Calculated properties

r²SCAN run on potassium gallium hydride [Pnma] finished: magnetic moment = 0.0 μB/atom
r²SCAN run on CaCrO3 [Pnma] finished: E_form = -2.7 eV atom⁻¹
HSE06 run on Cu3N2I3 [Pmma] finished: calculated minimum direct band gap = 2.68 eV
r²SCAN+rVV10 run on TaNiAl [Cmcm] finished: mass density = 10.74 g cm⁻³, signed distance to the hull of all other phases (positive above) = -1 meV atom⁻¹, atomisation energy per atom = 6.15 eV atom⁻¹, N(EF) = 0.47 per eV per atom
HSEsol run on NbNaSe2 [P63/mmc] finished: E_form = -1.2 eV atom⁻¹
HSE06 run on FePdOCl3 [P21/m] finished: atomic volume = 23 A^3/atom
r²SCAN+rVV10 run on Ni2NaF6 [P63/mcm] finished: mass density = 3.83 g cm⁻³, atomisation energy per atom = 4.13 eV atom⁻¹
r²SCAN+U run on rubidium manganese trichloride [P6322] finished: maximum atomic magnetic moment μ_max = 4.51 μ_B, saturation magnetic polarisation Js = 0.00 T, ferromagnetic stabilization energy relative to the lowest competing magnetic order = -16 meV per magnetic atom; vs measured: RbMnCl3 (phase not stated): ordered moment = 3.9 μB (for Mn, 4.2 K, from (100)+(003)+(101) magnetic lines, neutron diffraction)
r²SCAN run on YPt2Ge2 [P4/nmm] finished: bulk elastic modulus = 143 GPa
r²SCAN+U run on CrLuF5 [P4/mmm] finished: E_form = -3.6 eV atom⁻¹
r²SCAN run on BaGeTeO6 [P312] finished: magnetic moment = 0.0 μB/atom
r²SCAN+rVV10 run on Cs2PbCuCl6 [I4/mmm] finished: atomic volume = 28 A^3/atom
r²SCAN+rVV10 run on Sc2ClF5 [Amm2] finished: magnetic moment = 0.0 μB/atom
r²SCAN run on Mg2NiH6 [I4/mmm] finished: magnetic moment = 0.0 μB/atom
r²SCAN+rVV10 run on Rb2LiIrI6 [P-3m1] finished: atomic volume = 37 A^3/atom
r²SCAN+rVV10 run on Sn2GaKSe6 [P1] finished: atomic volume = 30 A^3/atom